Computed values

Task: estimate the r2SCAN+rVV10 result for a bilayer of GaSe-type Ga2SeTe (Te-Ga-Ga-Se from the bottom) on SnSe2 sliding from AbC AccA to AbC BaaB stacking (stacking notation starts at the bottom, capitals mark anions, common in-plane lattice imposed on the layers) (remark: not checked against measurements; rough, as the gap is nearly or fully closed; the shear stress is rough).
Answer: peak interlayer shear stress (out of AbC AccA stacking) 359 MPa

Q: What does LDA give for SnSSe on SnSe2 with the S plane at the interface (S-Sn-Se upward), sliding from AbC AcB to AbC BaC stacking (stacking notation starts at the bottom, capitals mark anions, common in-plane lattice imposed on the layers) (remark: not checked against measurements)?
A: The peak interlayer shear stress (out of AbC BaC stacking) is 656 MPa.

Task: estimate the rev-vdW-DF2 result for an antiparallel bilayer of HfS2 on ZrS2 sliding from AbC AcB to AbC BaC stacking (sites lettered from the bottom, anions in capitals, strained to a common lattice) (remark: not checked against measurements).
Answer: peak interlayer shear stress (out of AbC AcB stacking) 263 MPa

Task: estimate the LDA result for a bilayer of MoSiGeN4 (N-Si-N-Mo-N-Ge-N from the bottom) sliding from AbBcBbA BaAcAaB to AbBcBbA CbBaBbC stacking (bottom-up stacking notation, uppercase anions) (remark: not checked against measurements).
Answer: peak interlayer shear stress (out of AbBcBbA BaAcAaB stacking) 1238 MPa